DFT results

Calculations on the surface reaction SiH2I2* → SiHI2* + H* over NiSi(111) (Ni/Si termination) at an acac coverage of 1.9 per nm² (1.54 nm² cell, acac: acetylacetonate) with harmonic transition-state theory on RPBE//rev-vdW-DF2 (remark: a lower path may have been missed; the saddle is mainly another motion than the bond's breaking) yield a log10 of the backward rate constant in s⁻¹ (300 °C, per site at unit coverages) of 2.0 and a log10 of the reaction probability per collision from the gas (300 °C, if the layer doesn't block it) of -11.5.
With DFT (PBEsol), we obtain for the band of the N-H stretch of weakly hydrogen-bonded NH bonded to three Al (the higher in wavenumber of 2 such; one mode per cell) at the reacting site after the step O-H* + MoO2Cl2 → O-MoO2Cl* + HCl on AlN(10-10), with one OH on each top Al and one H on each top N (0.9 nm² cell) (remark: the product may have lower forms) a harmonic wavenumber of 3266 cm-1.